DFT results

## YCoC2 [Amm2]
the RPA on formation and cohesion (on r2SCAN's orbitals) results
remark: from ferromagnetic hcp Co
RPA formation energy: -0.41 eV atom⁻¹

## SrPdIn4 [Cmcm]
the RPA on formation and cohesion (on r2SCAN's orbitals) results
remark: from fcc In
RPA formation energy: -0.50 eV atom⁻¹